Computed values

r2SCAN+rVV10 gives Mo(110) with one in four surface atoms substituted by Sn (remark: the added element's arrangement is assumed) a d-band center of surface-layer Mo relative to the Fermi level of -0.20 eV.